Simulation summary

Crystal; Symmetry; System; Functional; Band gap used in the calculation (HSE06 with spin-orbit coupling) [eV]
ordoñezite (zinc antimonate); -; -; r2SCAN's bands fitted to HSE06's (with spin-orbit coupling); 2.86
TeSe2; C2, no. 5; -; r2SCAN's bands fitted to HSE06's (with spin-orbit coupling); 1.05
Ba2SrNi3O9; R-3c, no. 167; temperature: 600, bands: hse06, carriers: electrons, doping: 19; r2SCAN's bands fitted to HSE06's (with spin-orbit coupling); 1.91
ordered Hg0.125Cd0.875Te; F-43m, no. 216; -; r2SCAN's bands fitted to HSE06's (with spin-orbit coupling); 1.00